First-principles data

CrVSe4 (P2/m) by r2SCAN+rVV10 (remark: metallic, and in good metals electrons carry most of the heat) => bulk over shear modulus 1.84, longitudinal sound speed 3.34 km/s, transverse sound speed 1.88 km/s, mean sound speed 2.09 km/s, Debye temperature 226 K, minimum lattice thermal conductivity 0.52 W/(m K)
GaCaAs (Cmcm) by DFT (r2SCAN) (remark: metallic, and in good metals electrons carry most of the heat) => bulk over shear modulus 1.28, longitudinal sound speed 5.18 km/s, transverse sound speed 3.20 km/s, mean sound speed 3.53 km/s, Debye temperature 367 K, minimum lattice thermal conductivity 0.79 W/(m K)
Ir<sub>2</sub>MgLa<sub>2</sub> (C2/c) by DFT (r2SCAN) (remark: metallic, and in good metals electrons carry most of the heat) => bulk over shear modulus 2.89, longitudinal sound speed 3.54 km/s, transverse sound speed 1.72 km/s, mean sound speed 1.93 km/s, Debye temperature 201 K, minimum lattice thermal conductivity 0.47 W/(m K)
In<sub>2</sub>Rh<sub>4</sub>SrGe<sub>4</sub> (I-42m) by DFT (r2SCAN) (remark: metallic, and in good metals electrons carry most of the heat) => bulk over shear modulus 1.86, longitudinal sound speed 5.15 km/s, transverse sound speed 2.88 km/s, mean sound speed 3.20 km/s, Debye temperature 357 K, minimum lattice thermal conductivity 0.85 W/(m K)
Co<sub>3</sub>MnTi<sub>4</sub> (P4/mmm) by DFT (r2SCAN) (remark: metallic, and in good metals electrons carry most of the heat) => bulk over shear modulus 1.93, longitudinal sound speed 6.54 km/s, transverse sound speed 3.62 km/s, mean sound speed 4.03 km/s, Debye temperature 508 K, minimum lattice thermal conductivity 1.4 W/(m K)
CaTi2O4 (Pmmn) by r2SCAN+U => bulk over shear modulus 1.93, longitudinal sound speed 7.46 km/s, transverse sound speed 4.13 km/s, mean sound speed 4.60 km/s, Debye temperature 590 K, minimum lattice thermal conductivity 1.6 W/(m K)
AuRbTe (P6<sub>3</sub>/mmc) by r2SCAN+rVV10 => bulk over shear modulus 1.91, longitudinal sound speed 2.88 km/s, transverse sound speed 1.60 km/s, mean sound speed 1.78 km/s, Debye temperature 166 K, minimum lattice thermal conductivity 0.33 W/(m K)
NbTi<sub>4</sub>B<sub>6</sub> (Cmmm) by DFT (r2SCAN) (remark: metallic, and in good metals electrons carry most of the heat) => bulk over shear modulus 1.10, longitudinal sound speed 10.0 km/s, transverse sound speed 6.44 km/s, mean sound speed 7.07 km/s, Debye temperature 972 K, minimum lattice thermal conductivity 2.7 W/(m K)